compound, symmetry, system, theory, remark, result
WMo2, "P-3m1, no. 164", "(11-20) surface, d_slab = 6.7 Å", DFT-PBE, doubtful, mean density of states in a window of roughly ±0.2 eV centred on EF 0.911 states/eV per atom
TiRuO4, "Cmmm, no. 65", "(010) surface, d_slab = 6.6 Å", DFT-PBEsol, -, mean density of states in a window of roughly ±0.2 eV centred on EF 0.693 states/eV per atom; spin polarization near EF -4.24 %; maximum spin magnetic moment on a single atom 0.630 Bohr magnetons
FeCo2, "I4/mmm, no. 139", "(001) surface, d_slab = 5.3 Å", DFT-PBEsol, -, mean density of states in a window of roughly ±0.2 eV centred on EF 1.292 states/eV per atom; spin polarization near EF -68.83 %; maximum spin magnetic moment on a single atom 2.471 Bohr magnetons
hcp Ru, P63/mmc, "(0001) surface, 12.9 Å film", PBEsol+SOC, -, mean density of states in a window of roughly ±0.2 eV centred on EF 1.031 states/eV per atom
AgTiGe, -, "(10-10) surface slab, thickness ≈ 12 Å, indices referred to the ordered cell, Tl substituted for the outermost Ag", DFT-PBE, -, mean density of states in a window of roughly ±0.2 eV centred on EF 0.890 states/eV per atom; spin polarization near EF -1.08 %; maximum spin magnetic moment on a single atom 0.082 Bohr magnetons
rutile-type CrO2, -, "(100) surface, d_slab = 6.6 Å", DFT-PBEsol, -, mean density of states in a window of roughly ±0.2 eV centred on EF 0.409 states/eV per atom; spin polarization near EF 99.63 %; maximum spin magnetic moment on a single atom 2.325 Bohr magnetons
TaNbAl6, "C2/m, no. 12", "(010) surface, d_slab = 5.8 Å", DFT-r2SCAN, -, mean density of states in a window of roughly ±0.2 eV centred on EF 0.577 states/eV per atom
Ti2HgSn, "Pmmm, no. 47", "(110) surface, d_slab = 9.7 Å", revPBE, -, mean density of states in a window of roughly ±0.2 eV centred on EF 1.095 states/eV per atom
Ti4NbN5, "I4/m, no. 87", -, DFT-r2SCAN, -, mean density of states in a window of roughly ±0.2 eV centred on EF 0.377 states/eV per atom
TiNiGa, P-62m, "(10-10) surface, 11.6 Å film", DFT-r2SCAN, -, mean density of states in a window of roughly ±0.2 eV centred on EF 0.756 states/eV per atom
V2Mn, P-3m1, -, DFT-PBE, -, mean density of states in a window of roughly ±0.2 eV centred on EF 0.754 states/eV per atom; mean Fermi velocity ⟨vF⟩ 4.000 10⁵ m/s
3R-NbS2, "R3m, no. 160", "free-standing 2D crystal, thickness of 3 layers", rev-vdW-DF2, -, mean density of states in a window of roughly ±0.2 eV centred on EF 0.915 states/eV per atom
VW3Ge2Si6, "C2/m, no. 12", "(100) surface, d_slab = 11.8 Å", DFT-PBEsol, -, mean density of states in a window of roughly ±0.2 eV centred on EF 0.580 states/eV per atom
HfWN2, "P-6m2, no. 187", "(11-20) surface, d_slab = 4.4 Å", DFT-r2SCAN, -, mean density of states in a window of roughly ±0.2 eV centred on EF 0.776 states/eV per atom
WGeSi, C2/m, -, DFT-PBE, -, mean density of states in a window of roughly ±0.2 eV centred on EF 0.163 states/eV per atom
LiZn, -, "(111) surface slab, approximately 11 Å thick, with Cu on the outermost Li sites", LDA (VWN), -, mean density of states in a window of roughly ±0.2 eV centred on EF 0.382 states/eV per atom
W2MoGeSi5, "Cm, no. 8", "(010) surface, d_slab = 4.6 Å", DFT-PBEsol, -, mean density of states in a window of roughly ±0.2 eV centred on EF 0.530 states/eV per atom
dhcp K, P63/mmc, "(10-10) surface, 12.2 Å film", DFT-PBE, -, mean density of states in a window of roughly ±0.2 eV centred on EF 0.801 states/eV per atom
ZnSiTe3, R3m, "sheet, 3 layers", DFT (LDA), -, mean density of states in a window of roughly ±0.2 eV centred on EF 0.476 states/eV per atom
LiAg, "R-3m, no. 166", "(10-10) surface, d_slab = 5.1 Å", DFT-PBE, -, mean density of states in a window of roughly ±0.2 eV centred on EF 0.368 states/eV per atom
D022 TiAl3, -, "(100) surface, d_slab = 9.5 Å", DFT-r2SCAN, -, mean density of states in a window of roughly ±0.2 eV centred on EF 0.634 states/eV per atom
HfSeTe, P3m1, "sheet, 2 layers", DFT (LDA), -, mean density of states in a window of roughly ±0.2 eV centred on EF 0.232 states/eV per atom
ε-Ti2N, P42/mnm, -, DFT-PBE, -, mean density of states in a window of roughly ±0.2 eV centred on EF 0.501 states/eV per atom
GeSi4C, "P3m1, no. 156", -, DFT-PBEsol, -, mean density of states in a window of roughly ±0.2 eV centred on EF 0.067 states/eV per atom
TaNbC2, P-6m2, "(11-20) surface, 6.1 Å film", DFT-PBEsol, -, mean density of states in a window of roughly ±0.2 eV centred on EF 0.447 states/eV per atom
MnFe2Co2, "C2/m, no. 12", -, DFT-PBEsol, -, mean density of states in a window of roughly ±0.2 eV centred on EF 0.990 states/eV per atom; spin polarization near EF 13.29 %; maximum spin magnetic moment on a single atom 2.459 Bohr magnetons
CoAgCu2, "P-6m2, no. 187", -, vdW-DF-C09, -, mean density of states in a window of roughly ±0.2 eV centred on EF 0.701 states/eV per atom; mean Fermi velocity ⟨vF⟩ 4.271 10⁵ m/s; spin polarization near EF -52.40 %; maximum spin magnetic moment on a single atom 1.585 Bohr magnetons
CoAl3, "Pm-3m, no. 221", "(111) surface, d_slab = 10.9 Å", DFT-PBEsol, -, mean density of states in a window of roughly ±0.2 eV centred on EF 0.481 states/eV per atom
AgSiF6, "P-1, no. 2", "free-standing 2D crystal, thickness of 2 layers", vdW-DF-cx, -, mean density of states in a window of roughly ±0.2 eV centred on EF 0.687 states/eV per atom
IrO2, P42/mnm, "(100) surface, 9.0 Å film", optB86b-vdW, -, mean density of states in a window of roughly ±0.2 eV centred on EF 0.724 states/eV per atom
CoRu, "R-3m, no. 166", "(11-20) surface, d_slab = 7.7 Å", DFT-r2SCAN, -, mean density of states in a window of roughly ±0.2 eV centred on EF 1.156 states/eV per atom; spin polarization near EF -13.32 %; maximum spin magnetic moment on a single atom 1.909 Bohr magnetons
ZrTaC2, "R-3m, no. 166", -, DFT-PBEsol, -, mean density of states in a window of roughly ±0.2 eV centred on EF 0.283 states/eV per atom; mean Fermi velocity ⟨vF⟩ 7.249 10⁵ m/s